| compound | space group | case | theory | remark | result |
|---|---|---|---|---|---|
| dissociation of adsorbed CH3NCH2 into CH2NCH2* and H* on Si-terminated NiSi2(111) | - | - | r²SCAN+rVV10//rev-vdW-DF2 | the same calculation in rev-vdW-DF2 missed its lab check | E_a from the adsorbed reactant 0.78 eV; E_TS relative to the gas-phase reactant -0.71 eV |
| gas-phase reaction Ni(CO)3(NCMe) → Ni(CO)2(NCMe) + CO | - | NCMe: acetonitrile | CCSD(T)//PBE0-D3(BJ) | - | enthalpy of bond dissociation at 298 K 119.1 kJ/mol |
| elementary step W(OH)* + * → WO* + H* on tetragonal WSi2(112) with Si termination | - | - | harmonic transition-state theory on RPBE//rev-vdW-DF2 | the barrier may be too low, as DFT didn't follow the whole path | lg(k_fwd/s⁻¹) at 200 °C 0.5; lg(k_fwd/s⁻¹) at 300 °C 2.6; lg(k_fwd/s⁻¹) at 400 °C 4.0; base-10 logarithm of the per-site reverse rate constant in s⁻¹ at 300 °C and unit coverages -1.8 |
| an extra Mo atom in borosilicate glass with four B to 15 Si | - | charge +3, Fermi level at mid-gap, mean over cells' lowest sites | r²SCAN+rVV10 on r²SCAN geometries | not checked against measurements; the glass is a bond-switching model | solution energy referenced to bulk Mo 8.75 eV; dissolution energy with respect to a free Mo atom 2.77 eV |
| loss of one H atom from adsorbed CH3CH2OH to the Mo(110) surface, leaving CH3CHOH* and H* | - | - | r²SCAN+rVV10//rev-vdW-DF2 | not checked against measurements | reaction energy E_rxn, non-interacting separate adsorbates -0.54 eV |
| amorphous In-Ga oxide (In:Ga = 1:1) | - | Ga atom (bonded to 5 O; to 4 O without the defect; 2.78 Å from the defect) at an O vacancy (charge +2; the missing O was bonded to 2 In and 1 Ga; nearest metals In at 2.2 Å, In at 2.4 Å, Ga at 2.8 Å, Ga at 3.1 Å and Ga at 3.4 Å) | HSE06 on r²SCAN geometries | such values missed their lab check; a learned potential made the glass; includes a lasting rearrangement of the glass; the sign means little, as η is near 1 | ⁷¹Ga quadrupole coupling constant (C_Q) -21.2 MHz |
| cubic boron monoarsenide | #216 | hafnium replacing boron, q = +1, Hf relaxed off-site, no electron–phonon scattering | HSE06 (partly with r²SCAN force constants) + T-matrix and Boltzmann transport | the same calculation in r2SCAN missed its lab check on dopants that give free carriers; rough, as it's largely extrapolated to long waves; from a small supercell, whose images affect the defect strongly | k_L (300 K, defect conc. 1e21 cm⁻³) 26.3 W/(m K) |
| HfO2 in the polar orthorhombic Pca2_1 phase | - | (111)-oriented film, ε = -1% (biaxial), monodomain, x1 along the long cell axis, x3 along P referenced to fluorite | LDA | not checked against measurements | clamped-film piezoelectric coefficient d33,f along the film normal -1.80 pm/V |
| gaseous SeH(tBu) | - | - | PBE0-D3(BJ) | - | dipole moment μ 1.67 D; E_HOMO -6.39 eV; theoretical HOMO–LUMO gap 6.03 eV; vibrational zero-point energy 339.4 kJ/mol; standard molar entropy S°_m(298 K) 350 J/(mol K); harmonic wavenumber of the strongest infrared band 1188 cm^-1 |
| a-GaZnO (Ga:Zn = 1:1) | - | O atom (bonded to 2 Ga and 1 Zn at 1.89 to 1.95 Å), no defects, quench #2 | r²SCAN with semicore states | such values missed their lab check; a learned potential made the glass | oxygen-17 quadrupolar coupling C_Q 3.75 MHz |
| 1T-TiS2 monolayer, free-standing, with adjacent upper-face and lower-face S vacancies at minimum separation and one Bi atom | - | - | r²SCAN+rVV10 | this method missed its lab check; the empty opening is metastable | E_ads at the most favorable site, referenced to the isolated atom, positive for binding 1.96 eV; E_TS − E_free atom for penetration through the sheet -0.55 eV; most favourable site energy per Bi atom relative to bulk Bi 0.58 eV; relative energy of the pass-through transition state (zero: Bi atom in its bulk) 2.00 eV; energy of the lowest-energy site referenced to the adatom on the pristine sheet -0.67 eV; energy of the penetration transition state referenced to the adatom on the pristine sheet 0.74 eV |
| polar orthorhombic (Pca21) HfO2 with Gd on 3.12% of the cation sites, Sc on 3.12% of the cation sites and compensating vacancies on 1.56% of the O sites | - | stress-free, one quasi-random Hf30GdScO63 cell, uniform polarization reversal through the tetragonal structure | r²SCAN+rVV10 | 4f levels left out | cell volume per cation at the saddle point 33.29 Å³; theoretical VBM–CBM gap (at the transition state) 4.38 eV |
| gas-phase dissociative electron attachment e⁻ + SbHMe → SbH + CH3⁻ | - | - | CCSD(T)//ωB97X-D3(BJ) | not checked against measurements | thermochemical threshold at 0 K 2.09 eV |
| defect complex of an oxygen vacancy and an added fluorine atom near the a-HfO2/a-In2O3 heterointerface | - | within non-crystalline In2O3, 6.5 Å from interface no. 1 | HSE06 | one site in one model; a lower structure may be missing; not checked against measurements | ΔE_pass relative to F2 molecules, E_F at mid-gap of a-In2O3 (negative = exothermic) -3.38 eV; defect passivation energy using HF precursor, 1/2 H2 released, mid-gap Fermi level of amorphous In2O3 (negative = energy released) -0.48 eV |
| the gas-phase reaction SiF3(NHEt) → SiF3(NH2) + C2H4 | - | - | transition-state theory on CCSD(T)//PBE0-D3(BJ) | not checked against measurements | log10 of the high-pressure-limit unimolecular rate constant k∞ in s⁻¹ at 200 °C -21.7; log10 of the high-pressure-limit unimolecular rate constant k∞ in s⁻¹ at 300 °C -15.5; log10 of the high-pressure-limit unimolecular rate constant k∞ in s⁻¹ at 400 °C -11.2 |
| amorphous InGaZnO4 (a-InGaZnO4) | - | In atom (neighbours O at 2.09, 2.10, 2.12, 2.17 and 2.50 Å; nearest metal In at 3.18 Å; 2.4 Å from the defect) at an O vacancy (charge +2; the missing O was bonded to 3 In and 1 Zn; nearest metals In at 2.1 Å, Zn at 2.2 Å, In at 2.4 Å, In at 2.9 Å and Ga at 3.0 Å) | HSE06 on r²SCAN geometries | such values missed their lab check, which had only other elements; a learned potential made the glass | ¹¹⁵In nuclear quadrupole coupling constant (C_Q) 413 MHz; quadrupolar asymmetry parameter η_Q 0.68 |